DFT (LDA) run on perovskite cell of 8 BaTiO3 units with 3 of its barium atoms replaced by calcium, single SQS, relaxed to zero stress (remark: not checked against measurements; the perovskite cell's tilts and polarity may come from its cation order) finished: energy relative to 0.625 perovskite BaTiO3 + 0.375 perovskite CaTiO3 = 156.3 meV per formula unit